First-principles data

hexagonal TaMoN₂ (P6̄m2, #187) by r2SCAN meta-GGA => calculated band gap Eg 0.00 eV
Sr2MgP2 (Cmc21) by HSE06 hybrid DFT => net spin moment 0.00 μB per atom
hexagonal ZrIrB (P6̄2m, #189) by r2SCAN meta-GGA => modulus of elasticity in shear 142.7 GPa, tensile modulus 360 GPa
orthorhombic OsSiSe (Pmn2₁, #31), no spin by r2SCAN meta-GGA => heat of formation -0.26 eV per atom
Ni5V2O8F4 (C2/m) by HSE06 hybrid DFT => calculated direct gap Eg^dir 3.91 eV
monoclinic KMg(CO₃)(HCO₃)·H₂O (P2₁, #4) by PBE0 => net spin moment 0.00 μB per atom
rhombohedral TlMn₃AlO₈ (R3̄m, #166) by r2SCAN+rVV10 => modulus of elasticity in shear 34 GPa, tensile modulus 88 GPa
Nb2Mo2Co7Ga4 (P-421m) by r2SCAN meta-GGA => crystal density 8.98 g/cc, decomposition energy ΔEd (compound minus competing phases) 71 meV per atom, cohesive energy 4.75 eV per atom, electronic DOS g(EF) 0.23 per eV per atom
SrNi3O6 (C2/m) by r2SCAN+U => cell volume per atom 12.2 Å³/atom
Li4EuYbSn2 (P4/mmm) by r2SCAN meta-GGA => cell volume per atom 20.9 Å³/atom
rhombohedral K₂CaSi₄ (R3m, #160) by r2SCAN meta-GGA => crystal density 2.00 g/cc, decomposition energy ΔEd (compound minus competing phases) 103 meV per atom, cohesive energy 3.37 eV per atom
YCo4P2 (P42/mnm), double counting: fixed, kelvin: 600 by PBEsol+DMFT at 600 K with a fixed double counting, paramagnetic => paramagnetic DMFT band gap 0.0 eV, DMFT mass renormalization 1.6, DMFT Sommerfeld coefficient Cel/T per formula unit 32.5 mJ/(mol K²), largest long-time local moment (z component, paramagnetic DMFT) 0.3 Bohr magnetons, largest DMFT instantaneous local moment m_inst along the spin quantisation axis 1.47 Bohr magnetons
orthorhombic CoPt₃O₆ (Cmmm, #65) by r2SCAN+U => maximum on-site magnetic moment 2.66 Bohr magnetons, saturation magnetization 0.00 T, magnetic energy difference ΔE = E_other − EFM (lowest-energy other order) -3.6 meV per magnetic atom
tetragonal Be₂MnN₂ (I4/mmm, #139) by r2SCAN+rVV10 => net spin moment 0.00 μB per atom
orthorhombic Ba₄MgO₅ (Cmc2₁, #36) by r2SCAN meta-GGA => cell volume per atom 20.1 Å³/atom
Ba4NI4Br (I222) by r2SCAN+rVV10 => heat of formation -1.87 eV per atom